| crystal | theory | remark | result |
|---|---|---|---|
| Pcca BiGaO3(001) on I-4 Cu2ZnSnS4(100) | r2SCAN+rVV10 with HSE06 band edges | - | valence offset (film less substrate) -1.49 eV; conduction offset (film less substrate) 0.125 eV |
| half-Heusler YNiSb (110)/tetragonal LaCuOSe (100) | r2SCAN+rVV10 with HSE06 band edges | - | valence offset (film less substrate) 1.50 eV; conduction offset (film less substrate) -0.727 eV |
| orthorhombic Rb2Se3 (010)/cubic NaCl (100) | r2SCAN+rVV10 with HSE06 band edges | - | valence offset (film less substrate) 3.12 eV; conduction offset (film less substrate) -2.02 eV |
| rock-salt NaI (100)/cubic Bi4Si3O12 (100) | r2SCAN+rVV10 with HSE06 band edges | - | valence offset (film less substrate) 1.32 eV; conduction offset (film less substrate) 0.955 eV |
| cubic ZnSe (111)B/trigonal Pr2O2Se (0001), lattice match 3 | r2SCAN+rVV10 with HSE06 band edges | 4f levels left out | valence offset (film less substrate) -0.781 eV; conduction offset (film less substrate) -1.44 eV |
| hexagonal MoS2 (0001)/orthorhombic MoO3 (100) | r2SCAN+rVV10 with HSE06 band edges | - | valence offset (film less substrate) 2.83 eV; conduction offset (film less substrate) 1.07 eV |
| monoclinic As2Se3 (010)/cubic InP (110) | r2SCAN+rVV10 with HSE06 band edges | - | valence offset (film less substrate) -0.303 eV; conduction offset (film less substrate) 0.280 eV |
| P63mc ZnS(10-10) [4H polytype] on P4mm BaTiO3(100) | r2SCAN+rVV10 with HSE06 band edges | - | valence offset (film less substrate) -0.533 eV; conduction offset (film less substrate) -0.375 eV |
| F-43m AlSb(110) on Pnnm In4Te3(010) | r2SCAN+rVV10 with HSE06 band edges | - | valence offset (film less substrate) -0.451 eV; conduction offset (film less substrate) 0.637 eV |
| tetragonal Ba2OTe (001)/hexagonal CdSe (10-10) | r2SCAN+rVV10 with HSE06 band edges | - | valence offset (film less substrate) 0.304 eV; conduction offset (film less substrate) 1.26 eV |
| Ibam SiS2(010) on P4/nmm NaMgAs(001) | r2SCAN+rVV10 with HSE06 band edges | - | valence offset (film less substrate) -3.37 eV; conduction offset (film less substrate) -1.25 eV |
| fluorite CaF2 (110)/cubic CdTe (110) | r2SCAN+rVV10 with HSE06 band edges | - | valence offset (film less substrate) -4.54 eV; conduction offset (film less substrate) 3.66 eV |
| Pnma SrZrO3(010) on Pm-3m KMgF3(100) | r2SCAN+rVV10 with HSE06 band edges | - | valence offset (film less substrate) 3.57 eV; conduction offset (film less substrate) -0.922 eV |
| cubic PbS (111)/orthorhombic Cs2Se3 (110) | r2SCAN+rVV10 with HSE06 band edges | - | valence offset (film less substrate) 0.791 eV; conduction offset (film less substrate) -0.404 eV |
| R-3m MgB9N(10-11) on P63/mmc MoSe2(0001), fit 2 | r2SCAN+rVV10 with HSE06 band edges | - | valence offset (film less substrate) 0.00986 eV; conduction offset (film less substrate) 0.962 eV |
| cubic AgCl (110)/α-SrUO4 (11-20), lattice match 2 | r2SCAN+rVV10 with HSE06 band edges | - | valence offset (film less substrate) 1.72 eV; conduction offset (film less substrate) 0.715 eV |
| spinel Mg2GeO4 (110)/orthorhombic LaScO3 (100), lattice match 2 | r2SCAN+rVV10 with HSE06 band edges | - | valence offset (film less substrate) -0.441 eV; conduction offset (film less substrate) -1.03 eV |
| C2/m AlNbO4(20-1) on P42/mnm SnO2(101) | r2SCAN+rVV10 with HSE06 band edges | - | valence offset (film less substrate) 0.733 eV; conduction offset (film less substrate) 3.00 eV |
| cubic SrO (100)/tetragonal Ba4As2O (001), lattice match 2 | r2SCAN+rVV10 with HSE06 band edges | - | valence offset (film less substrate) -2.27 eV; conduction offset (film less substrate) 1.38 eV |
| orthorhombic PdSe2 (001)/trigonal Te (10-10) | r2SCAN+rVV10 with HSE06 band edges | - | valence offset (film less substrate) -0.403 eV |
| rhombohedral TlErS2 (0001)/cubic SnTe (111) | r2SCAN+rVV10 with HSE06 band edges | 4f levels left out | valence offset (film less substrate) -0.243 eV; conduction offset (film less substrate) 1.31 eV |
| P63/mmc YCuO2(11-20) on F-43m InP(100) | r2SCAN+rVV10 with HSE06 band edges | - | valence offset (film less substrate) -0.908 eV; conduction offset (film less substrate) 1.64 eV |
| tetragonal ZrO2 (101)/scheelite-type HfGeO4 (112), lattice match 2 | r2SCAN+rVV10 with HSE06 band edges | - | valence offset (film less substrate) -0.193 eV; conduction offset (film less substrate) -0.744 eV |
| monoclinic Y2Si2O7 (110)/tetragonal BaTiO3 (100) | r2SCAN+rVV10 with HSE06 band edges | - | valence offset (film less substrate) -0.882 eV; conduction offset (film less substrate) 2.45 eV |
| monoclinic BiScO3 (010)/cubic Ge (110) | r2SCAN+rVV10 with HSE06 band edges | - | valence offset (film less substrate) -3.07 eV; conduction offset (film less substrate) -0.156 eV |
| orthorhombic Ag2BaSnSe4 (001)/hexagonal AlN (11-20) | r2SCAN+rVV10 with HSE06 band edges | - | valence offset (film less substrate) 2.80 eV; conduction offset (film less substrate) -1.97 eV |
| tetragonal KrF2 (101)/cubic CaO (100) | r2SCAN+rVV10 with HSE06 band edges | - | valence offset (film less substrate) -1.49 eV; conduction offset (film less substrate) -2.16 eV |
| cubic Th3P4 (110)/chalcopyrite CuAlTe2 (110) | r2SCAN+rVV10 with HSE06 band edges | - | valence offset (film less substrate) -0.103 eV; conduction offset (film less substrate) -1.67 eV |
| cubic ZnS (110)/tetragonal Bi2OS2 (001) | r2SCAN+rVV10 with HSE06 band edges | - | valence offset (film less substrate) -0.840 eV; conduction offset (film less substrate) 1.62 eV |
| tetragonal Ba2CaWO6 (101)/hexagonal LiO (0001) | r2SCAN+rVV10 with HSE06 band edges | - | valence offset (film less substrate) -0.124 eV; conduction offset (film less substrate) -0.241 eV |
| tetragonal InGaAs2 (112) [zincblende (110)]/rhombohedral Sr2NBr (10-14) | r2SCAN+rVV10 with HSE06 band edges | - | valence offset (film less substrate) 0.710 eV; conduction offset (film less substrate) -1.61 eV |
| Pm-3m Ca3BiN(100) on R-3c Al2O3(01-12) | r2SCAN+rVV10 with HSE06 band edges | - | valence offset (film less substrate) 4.91 eV; conduction offset (film less substrate) -2.58 eV |